With r2SCAN+rVV10, we obtain for YBiS (P4/nmm) a field gradient Vzz (S) of 1.38 ×10²¹ V/m², a field gradient's asymmetry (S) of 0.00, a quadrupole coupling size (S) of 2.32 MHz and a highest NQR line (S) of 1.16 MHz.

With DFT-r2SCAN, we obtain for ZnZr4N3 (P63/mmc) a wavelength (dip in reflectance) of 580 nm and a reflectance (dip in reflectance) of 57 %.